Simulation summary

Q: What does PBEsol (partly with r2SCAN force constants) + T-matrix and Boltzmann transport give for interstitial Pt in diamond-cubic Ge (space group Fd-3m) (neutral) (remark: the same calculation in r2SCAN missed its lab check; from a small supercell, whose images affect the defect strongly; the host's gap nearly or wholly closes in this functional; rough, as an atom is too loosely held to be harmonic; sensitive to a small gap between the defect's levels)?
A: The defect concentration at which κ_latt(300 K) is 10% below its defect-free value is 2.9e+18 per cm³ and the defect concentration at which κ_latt(300 K) is 50% below its defect-free value is 7.2e+19 per cm³.

Task: estimate the r²SCAN result for a C-on-Si antisite defect complexed with vanadium substituting for Si in 4H-SiC (4H polytype, charge 0, C1 symmetry, local vibrational mode: the 5th highest of 6, mostly of atoms other than the defect's C, in a phonon gap).
Answer: modal kinetic energy fraction (one C at 1.69 Å from the defect C) 0.35, modal kinetic energy fraction (one C at 1.63 Å from the defect C) 0.14, modal kinetic energy fraction (one C at 1.68 Å from the defect C) 0.08, modal KE fraction (nearby C, higher value of 2) 0.05, fraction of the mode's kinetic energy localized on the defect's C atom 0.03 and fraction of the mode's kinetic energy on a nearby C atom (smaller contribution of 2 such atoms) 0.03